Relaxed structures from a DFT study of an ordered monolayer of the alkyne C20H38 (R-C≡CH → RCC* + ½ H2, R = octadecyl) on bare TiN(100)

They can include metastable forms, forms that only their symmetry keeps from distorting, and reference structures, such as a clean host or a free molecule. Many lattices were held, and may come from another functional. Learned potentials proposed many of the starting structures, and made any amorphous part.

A slab (40 C, 74 H, 28 N and 28 Ti atoms), relaxed in rev-vdW-DF2 with the first 28 atoms held:
170
Lattice="-5.7992 7.4561 0 -5.7992 -3.3138 0 0 0 48" pbc="T T F"
Ti -6.214 -1.243 1
N -4.142 -0.829 1
Ti -2.071 -0.414 1
N 0 0 1
N -6.628 0.828 1
Ti -4.557 1.243 1
N -2.485 1.657 1
N -9.113 2.485 1
Ti -7.042 2.9 1
N -4.971 3.314 1
Ti -2.9 3.728 1
Ti -9.527 4.556 1
N -7.456 4.971 1
Ti -5.385 5.385 1
N -6.214 -1.243 3.112
Ti -4.142 -0.829 3.112
N -2.071 -0.414 3.112
Ti 0 0 3.112
Ti -6.628 0.828 3.112
N -4.557 1.243 3.112
Ti -2.485 1.657 3.112
Ti -9.113 2.485 3.112
N -7.042 2.9 3.112
Ti -4.971 3.314 3.112
N -2.9 3.728 3.112
N -9.527 4.557 3.112
Ti -7.456 4.971 3.112
N -5.385 5.385 3.112
N -5.795 -3.311 5.244
Ti -2.091 -0.403 5.225
Ti -4.546 1.242 5.24
N -9.108 2.485 5.246
Ti -7.016 2.891 5.221
Ti -2.934 3.694 5.238
Ti -9.523 4.583 5.234
N -7.455 4.97 5.244
Ti -5.383 5.369 5.207
Ti -6.208 -1.234 5.252
N -4.147 -0.822 5.279
N -6.639 0.821 5.259
N -2.48 1.655 5.272
N -4.975 3.309 5.253
Ti -5.779 -3.291 7.237
Ti -9.125 2.477 7.239
Ti -7.442 4.962 7.245
N -2.003 -0.452 7.255
Ti -6.643 0.814 7.259
N -4.609 1.279 7.291
N -7.07 2.885 7.339
N -5.384 5.418 7.281
N -6.208 -1.244 7.422
Ti -2.519 1.619 7.386
N -2.909 3.722 7.381
N -9.515 4.555 7.415
Ti -4.115 -0.798 7.456
Ti -4.987 3.297 7.473
C -3.389 0.177 9.301
C -5.199 3.696 9.527
C -2.642 1.007 9.867
H -5.74 6.764 9.946
H -7.722 0.45 10.086
C -5.354 4.731 10.189
H -6.458 -1.743 10.266
H -9.093 3.167 10.602
C -1.662 1.692 10.722
C -5.424 6.064 10.759
H -4.324 -2.086 11.045
C -7.648 -0.127 11.03
H -5.542 0.299 11.27
C -9.897 3.238 11.361
H -2.812 3.347 11.547
H -6.227 6.144 11.516
H -6.737 2.499 11.561
H -1.615 1.145 11.684
C -6.469 0.372 11.872
C -9.996 4.665 11.89
H -7.876 4.994 12.09
H -9.608 2.548 12.174
H -3.242 -0.248 12.418
C -6.602 1.798 12.405
H -5.107 -2.694 12.514
H -4.485 2.18 12.565
H -6.329 -0.318 12.73
C -8.785 5.083 12.713
H -7.509 1.876 13.036
H -5.659 4.356 13.006
C -5.378 2.226 13.219
C -3.112 -0.953 13.26
H -6.791 6.85 13.529
H -8.644 4.373 13.551
H -2.2 1.603 13.843
C -5.495 3.626 13.821
H -4.042 -0.875 13.859
H -5.201 1.492 14.031
H -3.369 3.998 14.005
C -1.925 -0.529 14.12
H -10.369 2.872 14.427
H -6.398 3.68 14.459
C -4.275 4.049 14.641
C -2.048 0.888 14.676
H -5.72 -2.102 14.877
H -7.599 6.212 14.957
H -6.843 0.13 15.176
C -4.398 5.452 15.239
H -2.962 0.964 15.298
H -8.075 2.521 15.421
C -6.633 -2 15.496
H -4.106 3.318 15.455
H -9.28 4.704 15.838
H -5.303 5.501 15.877
C -6.726 -0.571 16.025
C -8.98 2.569 16.057
H -4.596 -0.283 16.255
H -0.697 0.613 16.343
H -5.693 1.969 16.537
H -7.646 -0.461 16.632
C -9.108 3.973 16.652
H -6.985 4.349 16.832
C -5.516 -0.163 16.861
H -8.808 1.84 16.873
H -2.36 -0.916 17.249
H -10.012 4.021 17.29
C -5.593 1.268 17.388
C -7.889 4.401 17.469
H -3.462 1.544 17.638
H -5.404 -0.864 17.712
H -4.563 3.798 17.933
H -6.517 1.39 17.986
C -8.01 5.805 18.064
C -4.386 1.662 18.236
H -7.719 3.672 18.285
H -5.883 6.139 18.277
H -3.124 -1.592 18.688
H -1.211 0.899 18.674
C -4.462 3.089 18.777
C -6.797 6.212 18.901
H -8.13 0.051 19.03
H -4.285 0.952 19.081
H -9.234 2.301 19.34
H -5.387 3.205 19.375
C -1.093 0.162 19.492
C -3.255 3.478 19.63
H -10.56 4.579 19.73
H -6.655 5.481 19.72
H -5.869 -0.634 20.106
H -2.012 0.245 20.105
C -9.134 1.586 20.181
C -5.679 -2.777 20.343
H -7.005 1.881 20.441
H -3.154 2.764 20.471
H -8.161 4.106 20.762
H -4.261 5.011 20.777
C -5.741 -1.366 20.927
C -7.932 1.977 21.04
H -3.605 -1.101 21.107
H -11.369 3.945 21.166
H -4.674 1.171 21.506
H -6.645 -1.268 21.56
C -8.03 3.396 21.599
C -4.503 -0.992 21.744
H -5.888 3.733 21.848
H -7.827 1.257 21.875
H -8.949 3.482 22.209
C -4.56 0.426 22.311
C -6.818 3.805 22.435
H -4.377 -1.719 22.569
H -6.907 4.843 22.797
H -3.646 0.677 22.874
H -5.419 0.548 22.992
H -6.702 3.15 23.315

A slab (40 C, 74 H, 28 N and 28 Ti atoms), relaxed in rev-vdW-DF2 with the first 28 atoms held:
170
Lattice="-5.7992 7.4561 0 -5.7992 -3.3138 0 0 0 48" pbc="T T F"
Ti -6.214 -1.243 1
N -4.142 -0.829 1
Ti -2.071 -0.414 1
N 0 0 1
N -6.628 0.828 1
Ti -4.557 1.243 1
N -2.485 1.657 1
N -9.113 2.485 1
Ti -7.042 2.9 1
N -4.971 3.314 1
Ti -2.9 3.728 1
Ti -9.527 4.556 1
N -7.456 4.971 1
Ti -5.385 5.385 1
N -6.214 -1.243 3.112
Ti -4.142 -0.829 3.112
N -2.071 -0.414 3.112
Ti 0 0 3.112
Ti -6.628 0.828 3.112
N -4.557 1.243 3.112
Ti -2.485 1.657 3.112
Ti -9.113 2.485 3.112
N -7.042 2.9 3.112
Ti -4.971 3.314 3.112
N -2.9 3.728 3.112
N -9.527 4.557 3.112
Ti -7.456 4.971 3.112
N -5.385 5.385 3.112
Ti -6.23 -1.265 5.21
Ti -2.046 -0.419 5.238
N -6.627 0.828 5.241
Ti -4.533 1.261 5.249
Ti -7.018 2.916 5.209
Ti -2.924 3.708 5.248
Ti -9.532 4.556 5.249
Ti -5.401 5.391 5.235
N -5.793 -3.31 5.262
N -4.139 -0.826 5.25
N -2.485 1.653 5.271
N -9.113 2.483 5.251
N -4.969 3.317 5.272
N -7.462 4.966 5.266
N -6.182 -1.185 7.245
Ti -4.132 -0.835 7.245
Ti -6.63 0.832 7.229
Ti -9.133 2.495 7.25
N -7.079 2.851 7.245
N -2.097 -0.47 7.286
N -5.369 5.445 7.283
Ti -0.042 0.04 7.434
N -8.696 0.419 7.426
N -4.556 1.239 7.42
Ti -2.46 1.64 7.39
Ti -4.977 3.317 7.432
N -9.53 4.554 7.421
Ti -7.409 4.932 7.365
C -1.022 0.749 9.282
C -5.936 3.906 9.289
C -1.917 1.387 9.883
C -6.856 4.442 9.94
H -4.73 1.406 10.113
H -9.674 4.178 10.144
H -2.959 3.091 10.602
H -8.043 6.007 10.71
C -2.794 2.029 10.871
C -7.797 4.951 10.936
C -4.162 1.35 11.059
C -9.095 4.137 11.086
H -4.009 0.276 11.276
H -8.846 3.073 11.26
H -6.94 1.494 11.455
H -6.062 7.29 11.557
H -2.261 2.042 11.843
H -7.276 4.972 11.914
H -4.378 -1.715 12.034
H -5.087 3.078 11.963
C -4.968 2 12.182
C -9.94 4.679 12.236
C -6.345 1.37 12.382
H -6.231 0.277 12.531
C -11.249 3.933 12.476
H -5.241 6.175 12.663
H -9.1 1.411 12.926
H -2.405 -0.187 12.962
H -4.396 1.934 13.129
H -9.336 4.674 13.165
H -7.24 3.054 13.409
H -6.378 -1.848 13.475
C -0.435 0.381 13.649
C -7.104 1.966 13.57
C -8.465 1.319 13.829
C -1.795 -0.271 13.882
H -8.327 0.231 13.989
H -7.457 6.1 14.055
H -4.543 -0.194 14.347
H -5.399 4.687 14.402
H -6.48 1.874 14.481
H -5.628 -3.005 14.573
H -2.691 1.419 14.898
H -9.332 3.004 14.877
C -9.198 1.915 15.032
C -2.566 0.329 15.056
C -3.937 -0.311 15.267
C -4.76 4.587 15.301
H -3.812 -1.403 15.406
H -4.628 3.497 15.452
H -6.685 -0.245 15.755
H -8.562 1.816 15.933
H -7.487 4.675 15.853
H -1.966 0.229 15.981
H -4.828 1.356 16.322
H -5.601 6.275 16.365
C -4.702 0.263 16.457
C -5.486 5.182 16.508
C -6.072 -0.38 16.667
H -5.948 -1.474 16.786
C -6.859 4.559 16.758
H -6.745 3.466 16.902
H -3.014 2.991 17.19
H -9.591 4.677 17.288
H -4.095 0.144 17.376
H -4.856 5.062 17.411
H -6.947 1.274 17.755
H -7.691 6.249 17.825
C -6.822 0.179 17.875
C -7.589 5.155 17.962
C -2.392 2.851 18.095
H -2.269 1.756 18.21
C -8.97 4.544 18.196
H -8.869 3.448 18.329
H -5.128 2.923 18.643
H -5.91 -2.792 18.743
H -6.204 0.046 18.784
H -6.969 5.022 18.87
H -9.044 1.193 19.196
H -4.008 -1.228 19.27
C -3.128 3.41 19.312
C -9.7 5.133 19.402
C -4.501 2.781 19.544
C -5.278 -2.941 19.641
H -4.387 1.685 19.659
H -10.972 3.418 19.753
H -7.233 2.875 20.1
H -8.302 -0.042 20.214
H -2.207 0.452 20.227
H -9.077 5 20.308
H -5.334 4.445 20.646
H -6.111 -1.28 20.752
C -5.227 3.348 20.764
C -5.995 -2.376 20.867
C -6.605 2.732 21
C -1.565 0.308 21.118
H -6.502 1.637 21.125
H -1.447 -0.788 21.229
H -9.352 2.835 21.569
H -4.306 0.367 21.72
H -4.601 3.202 21.665
H -5.357 -2.519 21.761
H -7.425 4.408 22.09
H -2.393 1.961 22.236
C -7.325 3.314 22.218
C -2.277 0.866 22.35
C -8.703 2.694 22.448
C -3.644 0.226 22.59
H -8.623 1.608 22.625
H -3.548 -0.86 22.755
H -6.695 3.169 23.115
H -1.634 0.72 23.238
H -9.212 3.139 23.317
H -4.149 0.655 23.469
